DFT results

r2SCAN+U gives Y24Cu7RuO48 [P1] a formation energy from the elements of -3.13 eV/atom. r2SCAN+rVV10 predicts that K$_2$Pd$_3$Te$_4$ [#69] has a rigidity modulus of 9 GPa and a Young's modulus of elasticity of 24 GPa.